{"compound": "Co3Ni2BeGe3(10-10) surface", "space_group": "No. 194", "method": "r2SCAN meta-GGA", "surface energy [J/m2]": 1.47}
{"compound": "Te3S2O15", "space_group": "P-1", "system": "(001) surface", "method": "r²SCAN+D4", "surface energy [J/m2]": 0.09}
{"compound": "MoRe16OsAs42(110) surface", "space_group": "No. 8", "method": "r²SCAN+rVV10", "surface energy [J/m2]": 1.13}
{"compound": "LaScGe(001) surface", "space_group": "No. 139", "method": "r2SCAN meta-GGA", "surface energy [J/m2]": 0.61}